Formula; System; Theory; Remark; s-orbital spin population in the atom's PAW sphere [electrons]; p-electron spin moment of the atom within its PAW sphere [electrons]; Spin-up minus spin-down d occupation in the atom's PAW sphere [electrons]
InGaZnO4 (amorphous); "Zn atom (neighbours O at 1.94, 2.00, 2.03 and 2.09 Å; H at 1.72 Å; nearest metal Zn at 2.85 Å; 1.72 Å from the defect) at interstitial H (charge 0; as H on metal; nearest metals Zn at 1.7 Å, In at 2.1 Å, In at 2.7 Å, In at 3.1 Å and Ga at 3.3 Å)"; HSE06 on r2SCAN geometries; "a learned potential made the glass; the structure isn't a minimum in HSE06; this form is never the stable one in HSE06"; -0.007; -0.001; 0.063